DFT results

## reaction Ru(dmpd)2* → Ru(dmpd)* + dmpd* on Ru(0001), dmpd: 2,4-dimethylpentadienyl
harmonic transition-state theory on r2SCAN+rVV10//rev-vdW-DF2 results
remark: the same calculation in rev-vdW-DF2 missed its lab check on barriers; the path may rise further; only an estimate, as no saddle converged
log10 of the forward rate constant in s⁻¹ (200 °C): 9.7
log10 of the forward rate constant in s⁻¹ (300 °C): 10.1
log10 of the forward rate constant in s⁻¹ (400 °C): 10.4
log10 of the backward rate constant in s⁻¹ (300 °C, per site at unit coverages): -19.8

## the reaction AlH(CH3)F* → Al(CH3)F* + H* on Al/Ru-terminated RuAl(110)
harmonic transition-state theory on r2SCAN+rVV10//rev-vdW-DF2 results
remark: the same calculation in rev-vdW-DF2 missed its lab check on barriers; the slab's lower magnetic state isn't used
log10 of the forward rate constant in s⁻¹ (200 °C): 12.7
log10 of the forward rate constant in s⁻¹ (300 °C): 12.8
log10 of the forward rate constant in s⁻¹ (400 °C): 12.9
log10 of the backward rate constant in s⁻¹ (300 °C, per site at unit coverages): 12.6
log10 of the reaction probability per collision from the gas (300 °C): 0.0

## formation of 2 O* from surface-bound O2 on the (211) facet of Rh with an adlayer of 1.7 acetylacetonate ligands per nm², 1.78 nm² cell, acac: acetylacetonate
harmonic transition-state theory on r2SCAN+rVV10//rev-vdW-DF2 results
remark: the same calculation in rev-vdW-DF2 missed its lab check on clean surfaces' barriers; an adsorbed state may be short-lived; the slab's lower magnetic state isn't used
log10 of the forward rate constant in s⁻¹ (200 °C): 10.2
log10 of the forward rate constant in s⁻¹ (300 °C): 10.7
log10 of the forward rate constant in s⁻¹ (400 °C): 11.1

## dissociation of adsorbed CH3CH2OH into adsorbed CH3CHOH and H on C6H6-precovered Mo(110) (1.7 C6H6 per nm²), lateral cell area: 1.75 nm²
harmonic transition-state theory on RPBE//rev-vdW-DF2 results
remark: the reactant is unbound in this method, so this means little
log10 of the forward rate constant in s⁻¹ (200 °C): 4.6
log10 of the forward rate constant in s⁻¹ (300 °C): 6.0
log10 of the forward rate constant in s⁻¹ (400 °C): 7.0

## splitting of chemisorbed CH3NCH2 into adsorbed CH3NCH and a hydrogen adatom on Si-terminated Mo5Si3(110)
harmonic transition-state theory on rev-vdW-DF2 results
remark: this method missed its lab check on barriers; the barrier may be too low, as DFT didn't follow the whole path
log10 of the forward rate constant in s⁻¹ (200 °C): 3.3
log10 of the forward rate constant in s⁻¹ (300 °C): 5.3
log10 of the forward rate constant in s⁻¹ (400 °C): 6.6
log10 of the backward rate constant in s⁻¹ (300 °C, per site at unit coverages): 5.1
log10 of the reaction probability per collision from the gas (300 °C): 0.0

## the reaction SiHCl3* → SiCl3* + H* on Si-terminated CoSi2(111) precovered with 6.3 CH2CHCH2 per nm², 1.12 nm² cell
harmonic transition-state theory on optB88-vdW//rev-vdW-DF2 results
remark: the same calculation in rev-vdW-DF2 missed its lab check on clean surfaces' barriers; the surface itself rearranges; the barrier may be too high, as the path starts above the reactants' lowest state; the layer rearranges into a higher form than its reference, and a lower one may exist; the search may have missed a lower arrangement of the layer; the barrier may be too low, as DFT didn't follow the whole path; may be too fast, as any rise to the separated fragments isn't counted
log10 of the forward rate constant in s⁻¹ (200 °C): -8.6
log10 of the forward rate constant in s⁻¹ (300 °C): -5.0
log10 of the forward rate constant in s⁻¹ (400 °C): -2.4

## SiH(CH3)3* → Si(CH3)3* + H* step on iridium(111) carrying 2.5 preadsorbed N,N'-dimethylacetamidinate (Me-amd) ligands per nm², 1.61 nm² cell, Me-amd: N,N'-dimethylacetamidinate
harmonic transition-state theory on rev-vdW-DF2 results
remark: this method missed its lab check on clean surfaces' barriers; the path may rise further; only an estimate, as no saddle converged; may be too fast, as any rise to the separated fragments isn't counted
log10 of the forward rate constant in s⁻¹ (200 °C): 11.9
log10 of the forward rate constant in s⁻¹ (300 °C): 12.0
log10 of the forward rate constant in s⁻¹ (400 °C): 12.1
log10 of the reaction probability per collision from the gas (300 °C, if the layer doesn't block it): -0.2

## reaction AlH(EtCp)* → AlH* + (EtCp)* on Al-terminated NiAl(100)
harmonic transition-state theory on r2SCAN+rVV10//rev-vdW-DF2 results
remark: the same calculation in rev-vdW-DF2 missed its lab check on barriers; an adsorbate's ring lies on the surface, and has nearly left its metal; the barrier may be far too high, as the path may not begin at the reactant's lowest pose; no saddle, as the path falls straight to the products
log10 of the forward rate constant in s⁻¹ (200 °C): 7.3
log10 of the forward rate constant in s⁻¹ (300 °C): 8.4
log10 of the forward rate constant in s⁻¹ (400 °C): 9.2

## reaction Al(MeCp)Cl2* → Al(MeCp)Cl* + Cl* on Al-terminated D023-ZrAl3(110)
harmonic transition-state theory on rev-vdW-DF2 results
remark: this method missed its lab check on barriers
log10 of the forward rate constant in s⁻¹ (200 °C): 12.0
log10 of the forward rate constant in s⁻¹ (300 °C): 12.2
log10 of the forward rate constant in s⁻¹ (400 °C): 12.3
log10 of the backward rate constant in s⁻¹ (300 °C, per site at unit coverages): 11.6
log10 of the reaction probability per collision from the gas (300 °C): 0.0

## reaction Hf(MeCp)(NH2)* + H* → Hf(NH2)* + MeCpH* on Hf/N-terminated HfN(100), MeCpH: 1-methylcyclopentadiene
harmonic transition-state theory on RPBE//rev-vdW-DF2 results
remark: only an estimate, as no saddle converged
log10 of the forward rate constant in s⁻¹ (200 °C, per site at unit coverages): -21.6
log10 of the forward rate constant in s⁻¹ (300 °C, per site at unit coverages): -15.5
log10 of the forward rate constant in s⁻¹ (400 °C, per site at unit coverages): -11.2
log10 of the backward rate constant in s⁻¹ (300 °C, per site at unit coverages): 6.3

## reaction Al(C2H5)(hfac)* → Al(C2H5)* + hfac* on Al/Cu-terminated θ-CuAl2(101), hfac: hexafluoroacetylacetonate
harmonic transition-state theory on r2SCAN+rVV10//rev-vdW-DF2 results
remark: the same calculation in rev-vdW-DF2 missed its lab check on barriers; the surface itself rearranges
log10 of the forward rate constant in s⁻¹ (200 °C): -1.0
log10 of the forward rate constant in s⁻¹ (300 °C): 1.5
log10 of the forward rate constant in s⁻¹ (400 °C): 3.3
log10 of the backward rate constant in s⁻¹ (300 °C, per site at unit coverages): 8.2

## surface reaction SiCl4* → SiCl3* + Cl* on NiSi (111), Ni/Si-terminated, carrying 1.9 Cp per nm² beforehand, lateral cell area: 1.54 nm²
harmonic transition-state theory on RPBE//rev-vdW-DF2 results
remark: the saddle is mainly another motion than the bond's breaking; may be too fast, as any rise to the separated fragments isn't counted; the reactant is unbound in this method, so this means little
log10 of the forward rate constant in s⁻¹ (200 °C): 3.5
log10 of the forward rate constant in s⁻¹ (300 °C): 5.1
log10 of the forward rate constant in s⁻¹ (400 °C): 6.2

## the reaction Sc(acac)3* → Sc(CH3C(O)CHC(CH2)O)(acac)2* + H* on Al/Sc-terminated Al3Sc(111) precovered with 2.5 CH3CH(CH2)CH3 per nm², 2.03 nm² cell, acac: acetylacetonate
harmonic transition-state theory on optB88-vdW//rev-vdW-DF2 results
remark: the same calculation in rev-vdW-DF2 missed its lab check on clean surfaces' barriers; may be too fast, as any rise to the separated fragments isn't counted
log10 of the forward rate constant in s⁻¹ (200 °C): 3.2
log10 of the forward rate constant in s⁻¹ (300 °C): 4.9
log10 of the forward rate constant in s⁻¹ (400 °C): 6.2
log10 of the reaction probability per collision from the gas (300 °C, if the layer doesn't block it): 0.0